DFT results

Formula, Symmetry, Case, Method, Mean radial displacement of the defect's first coordination shell (positive outward) [Å], Largest displacement of a host atom [Å]
La1 Pd5, P6/mmm, "neutral La on the Pd site (6-fold site), 36 atoms/cell", GGA-PBEsol, 0.080, 0.292